DFT results

| Compound | Symmetry | Case | Functional | Result |
|---|---|---|---|---|
| atokite (SnPd<sub>3</sub>) | - | substitutional gallium impurity at the palladium site (Ga<sub>Pd</sub>), site fraction 1/24 | DFT-HSE06 | computed energy gap between occupied and unoccupied states 0.000 eV |
| KMnF3 | I4/mcm | Ga substituting for Mn, 1 in 8 | HSEsol | computed energy gap between occupied and unoccupied states 1.452 eV; net spin magnetisation per cell 4 μB; highest spin magnetic moment among all atomic sites 4.418 μB |